Simulation summary

[r²SCAN+U] triclinic Ca2NiSbO6 [P-1, No. 2]: ΔH_f = -2.2 eV per atom